| Crystal | Theory | Remark | Bond dissociation enthalpy, ΔH_298 [kJ/mol] |
|---|---|---|---|
| gas-phase reaction GeH3(NMe2) → GeH2(NMe2) + H | CCSD(T)//PBE0-D3(BJ) | - | 337.7 |
| gas-phase reaction TiI(OMe)3 → TiI(OMe)2 + OMe | r2SCAN-D4//PBE0-D3(BJ) | not checked against measurements | 396.7 |
| gas-phase reaction CF3Cl → CF3 + Cl | r2SCAN-D4//PBE0-D3(BJ) | - | 350.5 |
| the gas-phase reaction Bi(iPr)Cl2 → BiCl2 + iPr | ωB97M(2)//PBE0-D3(BJ) | not checked against measurements | 200.5 |